DFT results

- Fe4 Zn1 in Fmmm: r2SCAN density 7.95 g/cm³, energy above competing phases 8 meV/atom, cohesive energy 4.02 eV/atom, states at Fermi level 0.52 per eV per atom
- O2 Pb1 Zr2 in I4/mmm: HSE06 density 8.678 g/cm³, energy above competing phases 138 meV/atom
- Ti2NbAl in Cmcm: r2SCAN density 5.34 g/cm³, energy above competing phases -11 meV/atom, cohesive energy 5.15 eV/atom, states at Fermi level 0.70 per eV per atom
- SrHfP2 in R-3m: r2SCAN density 6.00 g/cm³, energy above competing phases -55 meV/atom, cohesive energy 5.16 eV/atom, states at Fermi level 0.09 per eV per atom
- Al1 As1 O4 in I-4: r2SCAN density 2.82 g/cm³, energy above competing phases 13 meV/atom, cohesive energy 5.13 eV/atom [observed: Al1 As1 O4 (trigonal, P3121): density = 3.25 g/cm³ (298 K)]
- Bi1 O6 Sr3 in R-3: r2SCAN density 5.40 g/cm³, energy above competing phases 91 meV/atom, cohesive energy 4.65 eV/atom, states at Fermi level 0.70 per eV per atom
- Ga1 Ti3 Zn2 in P4/mmm: r2SCAN density 6.18 g/cm³, energy above competing phases 32 meV/atom, cohesive energy 3.65 eV/atom, states at Fermi level 0.41 per eV per atom
- I1 Pd1 Se1 in P4_2/mmc: optB86b-vdW density 6.51 g/cm³, energy above competing phases 0 meV/atom, states at Fermi level 0.34 per eV per atom
- Br2 Ge1 Sr3 in C2/m: r2SCAN density 3.97 g/cm³, energy above competing phases 2 meV/atom, cohesive energy 3.54 eV/atom
- Mg1 Te2 in P-3m1, no spin: rev-vdW-DF2 density 5.33 g/cm³, states at Fermi level 0.82 per eV per atom
- ZrTaC2 in R-3m: r2SCAN density 10.26 g/cm³, energy above competing phases -18 meV/atom, cohesive energy 8.12 eV/atom, states at Fermi level 0.27 per eV per atom
- Cs1 I3 V1 in P6_3/mmc: r²SCAN+rVV10 density 4.89 g/cm³, energy above competing phases -31 meV/atom, cohesive energy 3.26 eV/atom
- ordered chalcopyrite ZnSnP2: r2SCAN density 4.52 g/cm³, energy above competing phases -26 meV/atom, cohesive energy 3.15 eV/atom [observed: density = 4.52 g/cm³ (chalcopyrite, 298 K, X-ray)]
- As1 Sc5 Se4 in Immm: r2SCAN density 5.01 g/cm³, energy above competing phases 20 meV/atom, cohesive energy 5.10 eV/atom, states at Fermi level 0.54 per eV per atom
- Ge3 Y2 in Immm: r2SCAN density 6.01 g/cm³, energy above competing phases 25 meV/atom, states at Fermi level 0.33 per eV per atom
- Al1 Ga2 In1 O6 in P-1: r2SCAN density 5.70 g/cm³, energy above competing phases 23 meV/atom, cohesive energy 5.18 eV/atom